Ti_3 on low-temperature (α) cristobalite SiO2(101), 4.9 F·nm⁻², unreacted with the surface by r2SCAN+rVV10 (remark: this method missed its lab check; rests on an intact structure that is metastable against reacting with the surface; the flat form isn't level) -> energy of the heaped or upright form less the flat-lying form 0.01 eV
a 4-atom In cluster on bare TiN(111), ending in Ti, unreacted with the surface by GGA-PBEsol (remark: the same calculation in r2SCAN+rVV10 missed its lab check; includes a change of the slab's own moment; a larger cell may hold a lower, longer shape; the slab's magnetism may be an artefact) -> energy of the heaped or upright form less the flat-lying form 1.01 eV
palladium cluster (n = 3) on a bare AlN(10-10) substrate, unreacted with the surface by r2SCAN+rVV10 (remark: this method missed its lab check) -> energy of the heaped or upright form less the flat-lying form 1.32 eV
In_4 on single-layer MoS2, unreacted with the surface by GGA-PBEsol (remark: the same calculation in r2SCAN+rVV10 missed its lab check; a larger cell may hold a lower, longer shape) -> energy of the heaped or upright form less the flat-lying form 0.60 eV